Formula & Symmetry & System & Theory & Remark & Result \\
\hline
Al$_{3}$PdSc$_{3}$Si$_{2}$ & #189 & (10-10) slab, 17.1 Å slab & DFT-PBEsol & - & work function Φ 3.34 eV \\
ZnAu & #198 & (001) slab, 7.5 Å slab & HISS+SOC & doubtful & density of states N(E) averaged over approximately E$_{F}$ ± 0.2 eV 0.242 states/eV per atom \\
TaS$_{2}$ & #166 & - & rVV10 & - & density of states N(E) averaged over approximately E$_{F}$ ± 0.4 eV 0.481 states/eV per atom \\
Sr2ScZrO6 & P21/c & (010) surface, 5.8 Å film & HISS & - & work function Φ 6.87 eV \\
Ir$_{3}$Ti$_{4}$ & #176 & neutral Ir antisite on the Ti site (IrTi) (next to 5 Ir and 7 Ti), Ti-rich case, periodic cell with 28 atoms & SevenNet-l3i5 (machine-learned potential) & - & formation enthalpy 1.10 eV \\
MoRuGe & P-6m2 & (11-20) surface, 10.5 Å film & DFT (r2SCAN) & - & calculated band gap 0.00 eV \\
Sn$_{4}$CdTe$_{5}$ & #139 & (100) slab, 8.8 Å slab & DFT (r2SCAN) & - & ionization energy 4.66 eV \\
CuCo$_{2}$La$_{6}$Ba$_{3}$ & #162 & - & DFT-PBEsol & doubtful: the cell and its end members may not have kept one structure & energy relative to the composition-weighted average of BaLa$_{2}$Co and BaLa$_{2}$Cu in their P-3m1 forms -26.02 meV atom⁻¹ \\
Ga$_{2}$Pt$_{2}$Ba & - & slab model of the (100) surface, t ≈ 9 Å, outermost Ga atoms replaced with Sn & hybrid DFT (HSE06) & - & density of states N(E) averaged over approximately E$_{F}$ ± 0.2 eV 0.469 states/eV per atom \\
Ca2Pt2Pd2P3 & I-4m2 & (100) surface, 4.1 Å film & DFT-PBEsol & - & calculated band gap 0.00 eV \\
SnGeS3 & P21/c & sheet, 1 layer & MS-B86bl & - & ionization energy 5.64 eV \\
Sc4InGeC2 & P-6m2 & neutral Ge-on-C antisite, 32-atom cell, from the pure elements & PET-OMAD-S (machine-learned potential) & - & formation enthalpy 1.97 eV \\